Within N12-SX, monoclinic CaNb2S6 (No. 12) (-3% [100] uniaxial strain, lateral dimensions fixed) is found to have a calculated band gap of 1.67 eV.
monoclinic ScBi3Se4Te2 (No. 8) was studied in B3LYP, where its calculated minimum direct energy gap equals 1.439 eV.